First-principles data

formula & symmetry & system & theory & remark & highest phonon wavenumber at q = 0 (without LO–TO splitting) [1/cm] \\
\hline
Ti2WAl5 & Pmmm & - & HSE & without LO-TO splitting & 369 \\
ZnInCd3 & Cm & on the lattice of ZnInGa3 & PET-OMAD-S (machine-learned potential) & without LO-TO splitting & 283 \\
Fe2NiGa & F-43m & on the lattice of Fe2NiSi & PET-OMat-S (machine-learned potential) & without LO-TO splitting & 288 \\
Au₂HfIn & P4/mmm & - & HSE & without LO-TO splitting & 136 \\
CdGeLi₂Se₂Te₂ & Fmm2 & - & HSE & without LO-TO splitting & 355 \\
NiInSn & Ima2 & - & r²SCAN & without LO-TO splitting & 194 \\
Al₂PtRh & P4/mmm & - & MACE-MPA-0 (machine-learned potential) & without LO-TO splitting & 285 \\
AlAsGa₃P₃ & Amm2 & - & GGA-PBEsol & without LO-TO splitting & 433 \\
BiAsSe & C2/m & at 1 GPa & LDA & without LO-TO splitting & 207 \\
Ta2NiSi2 & Immm & - & HSE & without LO-TO splitting & 505 \\
Cs₂GaH₆Na & Fm3̄m & - & r2SCAN+D3(BJ) & without LO-TO splitting & 1416 \\
chromium monogermanide (CrGe) & P2₁3 & - & GGA-PBEsol & without LO-TO splitting & 336 \\